DFT results

r2SCAN run on m-hafnium(IV) oxide, strontium–vacancy complex (Sr_Hf–V_O), on the O site with 3 Hf neighbours at a mean 2.08 Å, net spin 1 μB at charge +1 and 0 μB at charge 0 (remark: one charge is never the lowest (negative U); one charge would lose its carrier to a band; such values missed their lab check) finished: effective phonon energy (charge +1, along the +1/0 configuration coordinate) = 19 meV, relaxation energy (charge 0, from the geometry of charge +1) = 1.03 eV, Huang Rhys factor (charge 0, from the geometry of charge +1) = 28, effective phonon energy (charge 0, along the +1/0 configuration coordinate) = 30 meV, emission width at 0 K (electron capture at charge +1) = 0.59 eV